[RPBE//rev-vdW-DF2] AlH(CH3)2 adsorbed on Al/Ir-terminated IrAl(110) precovered with 3.9 Al per nm², 1.02 nm² cell (remark: the same calculation in rev-vdW-DF2 missed its lab check on clean surfaces; it may split as it lands): E_ads (negative if bound) = -1.47 eV
[optB88-vdW//rev-vdW-DF2] CH3CH2I adsorbed on Ru(0001) precovered with 2.5 acac per nm², 1.59 nm² cell, acac: acetylacetonate (remark: the same calculation in rev-vdW-DF2 missed its lab check on clean surfaces): E_ads (negative if bound) = -1.52 eV